| crystal | symmetry | case | method | remark | result |
|---|---|---|---|---|---|
| Zr$_2$TiPd$_2$Ni$_2$As$_4$ | P1 | neutral point defect Ni$_{i}$, 33-atom simulation cell | HSE06 | - | theoretical energy of the lowest unoccupied state relative to the highest occupied state 0.000 eV |
| chalcopyrite silver aluminium selenide | - | point defect Ta$_{Al}$, 1/8 substitution | PBE0 | - | theoretical energy of the lowest unoccupied state relative to the highest occupied state 1.258 eV; net spin magnetization integrated over the cell 2 μB; largest on-site spin moment 1.220 μB |
| Ga$_4$As$_3$Bi | C2 | point defect Zn$_{Ga}$ (next to 2 As and 2 Bi), 1/24 substitution | HSE06 | - | theoretical energy of the lowest unoccupied state relative to the highest occupied state 0.000 eV |
| Rb2PdF3Br | Amm2 | - | DD-r2SCANH | - | theoretical energy of the lowest unoccupied state relative to the highest occupied state 5.104 eV |
| GaAl$_7$N$_7$As | Pm | - | HSE06 | - | theoretical energy of the lowest unoccupied state relative to the highest occupied state 0.649 eV |
| Al2Ge2O7 | P21/m | Sb substituting for Ge (site 1 of 2), 1 in 8 | SOGGA11-X | - | theoretical energy of the lowest unoccupied state relative to the highest occupied state 3.205 eV; net spin magnetization integrated over the cell 1 μB; largest on-site spin moment 0.406 μB |
| InGa$_6$As$_7$ | Cm | neutral point defect V$_{Ga}$ (site 5 of 6), 42-atom simulation cell | HSE06 | doubtful: the moment doesn't fit the electron count, so bands are partly filled on this k-mesh | theoretical energy of the lowest unoccupied state relative to the highest occupied state 0.000 eV; net spin magnetization integrated over the cell 0.500 μB; largest on-site spin moment 0.134 μB |
| InAl$_4$P$_4$Sb | R3m | neutral point defect P$_{In}$, 40-atom simulation cell | r2SCANh | - | theoretical energy of the lowest unoccupied state relative to the highest occupied state 0.101 eV |
| TlCu$_2$InCl$_6$ | R$\bar{3}$ | - | LDA | - | theoretical energy of the lowest unoccupied state relative to the highest occupied state 0.944 eV |
| Zr2Sn2PtS10 | P-3m1 | In substituting for Zr, 1 in 6 | optB88-vdW | - | theoretical energy of the lowest unoccupied state relative to the highest occupied state 0.000 eV |
| α-MnMoO4 | C2/m | Al substituting for Mn (site 2 of 2), 25% Al | DD-r2SCANH | not the ground state | theoretical energy of the lowest unoccupied state relative to the highest occupied state 1.763 eV; net spin magnetization integrated over the cell 16 μB; largest on-site spin moment 4.319 μB |
| SnGe8Si3 | Cm | neutral Ge-on-Si antisite (next to 3 Ge and 1 Si), 24-atom cell | GFN1-xTB (tight binding) | - | theoretical energy of the lowest unoccupied state relative to the highest occupied state 0.089 eV |
| YIn$_6$GaN$_8$ | P$\bar{4}$2m | neutral point defect V$_{N}$ (next to 3 In and 1 Y), 32-atom simulation cell | HSE06 | - | theoretical energy of the lowest unoccupied state relative to the highest occupied state 0.000 eV |
| chalcopyrite zinc tin arsenide | - | point defect Si$_{Zn}$, 1/10 substitution | MS-PBEl | - | theoretical energy of the lowest unoccupied state relative to the highest occupied state 0.000 eV |
| RbCuO | I4/mmm | point defect Zn$_{Cu}$, 1/12 substitution | BEEF-vdW | doubtful: a missing or small moment may come from starting with too little spin, or none | theoretical energy of the lowest unoccupied state relative to the highest occupied state 0.000 eV |
| Ga7P3AsSb3 | Cm | - | HSE06 | - | theoretical energy of the lowest unoccupied state relative to the highest occupied state 0.077 eV |